## triclinic Rb₄Nb₂Si₈O₂₃ (space group No. 2)
DFT (r2SCAN) results
compression modulus: 46 GPa

## K4Re2OCl10 (space group I4/mmm)
r²SCAN+rVV10 results
11 component of the elastic stiffness tensor in Voigt notation: 37.1 GPa
12 component of the elastic stiffness tensor in Voigt notation: 8.3 GPa
13 component of the elastic stiffness tensor in Voigt notation: 13.7 GPa
33 component of the elastic stiffness tensor in Voigt notation: 42.5 GPa
44 component of the elastic stiffness tensor in Voigt notation: 13.3 GPa
66 component of the elastic stiffness tensor in Voigt notation: 6.6 GPa

## monoclinic Ga₂Se₂S (space group No. 9)
DFT (r2SCAN) results
effective electron mass along c*: 0.19 m_e
electron effective mass along b: 0.26 m_e
electron effective mass along [100]: 0.28 m_e

## tetragonal Pr₅Si₃ (space group No. 140)
DFT (r2SCAN) results
bulk resistivity times mean free path along the axis where the product is largest: 48.7 ×10⁻¹⁶ Ω m²
spin polarisation of the current: 29 %